Computed values

When an N atom (in C12H33HfN4; bonded to 2 C and Hf; one of 3 alike) of reacted Hf(NEtMe)4 (turned into C12H33HfN4 (with H from the slab, on O)) on α-SiO₂(0001) (quartz) with 9.7 geminal Si–OH groups per nm² (coverage 0.70 per nm²) is calculated with r²SCAN ΔSCF on r²SCAN+rVV10 geometries (remark: not checked against measurements; other products may be lower), the core-level N 1s binding-energy shift (relative to N bonded to 2 C and Hf in gaseous Hf(NEtMe)4) is -0.10 eV, the initial-state part of the N 1s shift (relative to N bonded to 2 C and Hf in gaseous Hf(NEtMe)4) is 0.56 eV and the final-state (screening) part of the N 1s shift (relative to N bonded to 2 C and Hf in gaseous Hf(NEtMe)4) is -0.66 eV.

When a freestanding 0.31 nm (010) film of RhSi (Pnma) (2 atomic layers) is calculated with r2SCAN (remark: this method missed its lab check on elements' work functions), the work function is 4.93 eV.

When Ti on Mo's site beside a vacancy of Se in free-standing monolayer 2H-MoSe2 is calculated with r²SCAN+rVV10 (remark: such values missed their lab check), the transition level above valence band (+1/0) is -0.12 eV, the transition level below conduction band (+1/0) is 1.69 eV, the transition level relative to the vacuum level (+1/0) is -5.70 eV, the transition level above valence band (0/-1) is 0.65 eV, the transition level below conduction band (0/-1) is 0.92 eV and the transition level relative to the vacuum level (0/-1) is -4.93 eV.

We ran HSE06 on r²SCAN geometries on an O atom (bonded to 1 In and 3 Zn; 3.89 Å from the defect) at an O vacancy holding one H (charge +1; as H on metal; the missing O was bonded to 2 In and 1 Ga; nearest metals Ga at 1.8 Å, In at 2.2 Å, In at 2.4 Å, Ga at 3.4 Å and Zn at 3.5 Å) in amorphous mixed oxide of indium, gallium and zinc in the atomic proportions 3:1:2 (remark: such values missed their lab check; a learned potential made the glass; the sign means little, as η is near 1) and found that its quadrupole coupling C_Q of ¹⁷O is 2.90 MHz.

We ran PBE0-D3(BJ) on gaseous Os(PF3)3 (remark: a ground state's spin is unsure) and found that its shortest Os-P distance (centre to ligand) is 2.107 Å, its longest Os-P distance (centre to ligand) is 2.191 Å, its intrinsic atomic orbital charge on the central Os is -0.40 e and its Bader charge on the central Os is -0.04 e.

When a Ga atom (bonded to 4 O; 2.35 Å from the defect) at an O vacancy (charge +2; the missing O was bonded to 1 In and 2 Ga; nearest metals Ga at 2.3 Å, Ga at 2.3 Å, Ga at 2.6 Å, Ga at 2.8 Å and In at 3.1 Å) in amorphous In-Ga oxide (In:Ga = 1:1) is calculated with HSE06 on r²SCAN geometries (remark: such values missed their lab check; a learned potential made the glass), the quadrupole coupling C_Q of ⁷¹Ga is 14.0 MHz.

We ran HSE06 on Sn-for-Ga substitution with extra F near the interface of a-SiO₂ capping a-InGaZnO₄ (model 2) (2.5 Å into the amorphous InGaZnO4 from interface 1) (remark: one site in one model; includes a wider rearrangement of the stack; its depth differs with its charge; not checked against measurements) and found that its binding energy (positive if bound) relative to a free F atom (Fermi level at the VBM of amorphous InGaZnO4) is 2.12 eV.

We ran rev-vdW-DF2 on an adsorbed platinum cluster of 2 atoms on single-layer WSe₂ (lowest form found, unreacted with the surface) (remark: the same calculation in r2SCAN+rVV10 missed its lab check; the program warned about an electronic state; the flat form isn't level) and found that its binding energy per atom against free atoms (positive if bound) is 2.90 eV.